Simulation summary

Crystal; Space group; System; Functional; Remark; Result
GaNF; C2/m; -; HSE06+BSE; -; "binding energy of the lowest direct exciton 0.988 eV; energy of the lowest bright exciton 3.166 eV; refractive index at 589 nm with excitons 2.237"
GdAgO2; R-3m, #166; -; PBEsol; -; "shear modulus (Hill average) 27.09 GPa; Young's modulus (Hill average) 75.28 GPa; elastic constant C11 167.0 GPa; elastic constant C12 64.47 GPa; elastic constant C13 83.20 GPa; elastic constant C33 248.2 GPa"
K2SnAs2; Ibam, #72; -1.6% axial strain in the [010] direction; PBEsol; -; "hole mass (harmonic mean over directions) 1.188 m_e; energy relative to the unstrained cell 0.662 meV/atom; uniaxial stress, positive in tension -0.394 GPa"
AgCu3Au3In; P-6m2, #187; at 6 GPa; r²SCAN; -; change in volume -4.001 %
Pd4Zn3Al; I4/mmm, #139; -; MACE-MPA-0 (machine-learned potential); doubtful: it relaxed to a cell whose proportions differ from the given one's by over 8%; volume 14.4 Å³ per atom
ZnSiPBi; Cc, #9; -; r²SCAN; -; "transverse speed of sound in a polycrystal 2.601 km/s; elastic Debye temperature 298.5 K"
KZnCoH6; P312, #149; -; WC; -; theoretical smallest direct gap 1.745 eV
KClF6; R-3m, #166; +1.6% (11-20) biaxial strain; BLYP+D3; -; theoretical smallest direct gap 2.751 eV